1. Si(100)-(2×1), with one H on each dimer atom, then modified (H replaced by Cl: 0.8 per nm²), recoil ejection of SiCl from the surface, kick along the outward normal to the group SiCl as a whole, which has 3 Si-Si bonds to the surface and whose Si lies 1.94 Å below the highest atom, 1.18 nm² cell at 0 K, one trajectory after a recoil of 9.692 eV: r2SCAN molecular dynamics outward normal displacement Δz of SiCl at 116.77 fs 3.53 angstrom, outward normal displacement Δz of SiCl at 149.77 fs 4.02 angstrom